Calculated properties

Within r²SCAN, Ca₂Ag₃RuO₆ in C2/m (at 300 K) is found to have a frequency below which phonons contribute 50% of κ_L of 87 cm⁻¹ and a frequency below which phonons contribute 90% of κ_L of 225 cm⁻¹.

SrGa₂P₂ in P6₃/mmc (at 300 K) was studied in r²SCAN, where its frequency below which phonons contribute 50% of κ_L equals 73 cm⁻¹ and its frequency below which phonons contribute 90% of κ_L equals 137 cm⁻¹.

full-Heusler Fe₂TiGe (at 300 K) was studied in r²SCAN, where its frequency below which phonons contribute 50% of κ_L equals 164 cm⁻¹ and its frequency below which phonons contribute 90% of κ_L equals 278 cm⁻¹.

Within r2SCAN+U, Sc₂CrVO₆ in R3 (at 600 K) is found to have a frequency below which phonons contribute 50% of κ_L of 105 cm⁻¹ and a frequency below which phonons contribute 90% of κ_L of 266 cm⁻¹.

Within r2SCAN+rVV10, Al₂TeSe₄ in I4/m (at 600 K) is found to have a frequency below which phonons contribute 50% of κ_L of 42 cm⁻¹ and a frequency below which phonons contribute 90% of κ_L of 130 cm⁻¹.

Within r²SCAN, KEuSiS₄ in P2₁ (at 300 K) is found to have a frequency below which phonons contribute 50% of κ_L of 29 cm⁻¹ and a frequency below which phonons contribute 90% of κ_L of 59 cm⁻¹.

Within r²SCAN, Co₂AlSi₂ in P3̄m1 (at 600 K) is found to have a frequency below which phonons contribute 50% of κ_L of 109 cm⁻¹ and a frequency below which phonons contribute 90% of κ_L of 227 cm⁻¹.

Within r2SCAN+rVV10, ordered Mg₀.₂₅Hg₀.₅Cd₀.₂₅S in I4̄2m (at 300 K) is found to have a frequency below which phonons contribute 50% of κ_L of 36 cm⁻¹ and a frequency below which phonons contribute 90% of κ_L of 90 cm⁻¹.

Within r2SCAN+rVV10, BaSrTeSe in R3m (at 300 K) is found to have a frequency below which phonons contribute 50% of κ_L of 52 cm⁻¹ and a frequency below which phonons contribute 90% of κ_L of 97 cm⁻¹.

CuGaTeSe in R3m (at 300 K) was studied in r2SCAN+rVV10, where its frequency below which phonons contribute 50% of κ_L equals 40 cm⁻¹ and its frequency below which phonons contribute 90% of κ_L equals 78 cm⁻¹.

CuAlTeSe in I2₁2₁2₁ (at 300 K) was studied in r²SCAN, where its frequency below which phonons contribute 50% of κ_L equals 30 cm⁻¹ and its frequency below which phonons contribute 90% of κ_L equals 66 cm⁻¹.

ZnCr₅S₈ in I4̄m2 (at 300 K) was studied in r²SCAN, where its frequency below which phonons contribute 50% of κ_L equals 58 cm⁻¹ and its frequency below which phonons contribute 90% of κ_L equals 155 cm⁻¹.

La₃MgAlSe₇ in P6₃ (at 300 K) was studied in r2SCAN+rVV10, where its frequency below which phonons contribute 50% of κ_L equals 31 cm⁻¹ and its frequency below which phonons contribute 90% of κ_L equals 91 cm⁻¹.

Hg₃AsS₄Cl in P6₃mc (at 300 K) was studied in r2SCAN+rVV10, where its frequency below which phonons contribute 50% of κ_L equals 26 cm⁻¹ and its frequency below which phonons contribute 90% of κ_L equals 75 cm⁻¹.

Within r²SCAN, Gd₃MnAlS₇ in P6₃ (at 600 K) is found to have a frequency below which phonons contribute 50% of κ_L of 35 cm⁻¹ and a frequency below which phonons contribute 90% of κ_L of 76 cm⁻¹.

Within r²SCAN, Ca₆Sn₂NF in Fm3̄m (at 600 K) is found to have a frequency below which phonons contribute 50% of κ_L of 63 cm⁻¹ and a frequency below which phonons contribute 90% of κ_L of 142 cm⁻¹.

CoMn(PO₄)₂ in P2₁/m (at 300 K) was studied in r2SCAN+U, where its frequency below which phonons contribute 50% of κ_L equals 67 cm⁻¹ and its frequency below which phonons contribute 90% of κ_L equals 163 cm⁻¹.

Within r²SCAN, YAcO2Se in P4mm (at 600 K) is found to have a frequency below which phonons contribute 50% of κ_L of 48 cm⁻¹ and a frequency below which phonons contribute 90% of κ_L of 177 cm⁻¹.

Ca₃Mg₂Cu₂Sb₄ in P3̄m1 (at 600 K) was studied in r2SCAN+rVV10, where its frequency below which phonons contribute 50% of κ_L equals 49 cm⁻¹ and its frequency below which phonons contribute 90% of κ_L equals 105 cm⁻¹.

Within r²SCAN, ordered Sc₀.₂₅Ga₀.₇₅N in Cm (at 300 K) is found to have a frequency below which phonons contribute 50% of κ_L of 102 cm⁻¹ and a frequency below which phonons contribute 90% of κ_L of 195 cm⁻¹.

monoclinic Ga2S3 in Cc (at 300 K) was studied in r²SCAN, where its frequency below which phonons contribute 50% of κ_L equals 46 cm⁻¹ and its frequency below which phonons contribute 90% of κ_L equals 97 cm⁻¹.

Within r2SCAN+U, Ba2VO(PO4)2 in C2/c (at 300 K) is found to have a frequency below which phonons contribute 50% of κ_L of 49 cm⁻¹ and a frequency below which phonons contribute 90% of κ_L of 398 cm⁻¹.

Rb₂CuVS₄ in Fddd (at 600 K) was studied in r2SCAN+rVV10, where its frequency below which phonons contribute 50% of κ_L equals 40 cm⁻¹ and its frequency below which phonons contribute 90% of κ_L equals 153 cm⁻¹.

monoclinic double perovskite Sr₂SmNbO₆ (at 300 K) was studied in r²SCAN, where its frequency below which phonons contribute 50% of κ_L equals 60 cm⁻¹ and its frequency below which phonons contribute 90% of κ_L equals 193 cm⁻¹.

BaAg₆O₄ in Pnna (at 300 K) was studied in r²SCAN, where its frequency below which phonons contribute 50% of κ_L equals 23 cm⁻¹ and its frequency below which phonons contribute 90% of κ_L equals 136 cm⁻¹.

V₂SiO₄ in Pnma (at 300 K) was studied in r2SCAN+U, where its frequency below which phonons contribute 50% of κ_L equals 85 cm⁻¹ and its frequency below which phonons contribute 90% of κ_L equals 195 cm⁻¹.

Cu₆Sn₅ in C2/c (at 300 K) was studied in r²SCAN, where its frequency below which phonons contribute 50% of κ_L equals 39 cm⁻¹ and its frequency below which phonons contribute 90% of κ_L equals 94 cm⁻¹.

Within r2SCAN+U, V₃OF₅ in C2/m (at 300 K) is found to have a frequency below which phonons contribute 50% of κ_L of 86 cm⁻¹ and a frequency below which phonons contribute 90% of κ_L of 208 cm⁻¹.

alpha-cristobalite GeO2 in P41212 (at 300 K) was studied in r²SCAN, where its frequency below which phonons contribute 50% of κ_L equals 59 cm⁻¹ and its frequency below which phonons contribute 90% of κ_L equals 180 cm⁻¹.

AlTaO4 in I41md (at 300 K) was studied in r²SCAN, where its frequency below which phonons contribute 50% of κ_L equals 75 cm⁻¹ and its frequency below which phonons contribute 90% of κ_L equals 237 cm⁻¹.

Ca₂ZnSnO₅ in Cmc2₁ (at 300 K) was studied in r²SCAN, where its frequency below which phonons contribute 50% of κ_L equals 86 cm⁻¹ and its frequency below which phonons contribute 90% of κ_L equals 229 cm⁻¹.

double perovskite Sr₂ZnUO₆ (at 300 K) was studied in r²SCAN, where its frequency below which phonons contribute 50% of κ_L equals 59 cm⁻¹ and its frequency below which phonons contribute 90% of κ_L equals 481 cm⁻¹.